| compound | case | theory | remark | absolute gallium-71 quadrupolar coupling C_Q averaged over all gallium atoms [MHz] | average magnitude of C_Q(⁷¹Ga) for the 20 Ga atoms bonded to 4 O [MHz] | average magnitude of C_Q(⁷¹Ga) for the 16 Ga atoms bonded to 5 O [MHz] |
|---|---|---|---|---|---|---|
| amorphous In-Ga-O with In:Ga = 1:1 | 36 Ga atoms, non-defective cell, melt-quench realization 8 | HSE06 on r2SCAN geometries | such values missed their lab check; a learned potential made the glass | 17.7 | 17.8 | 17.6 |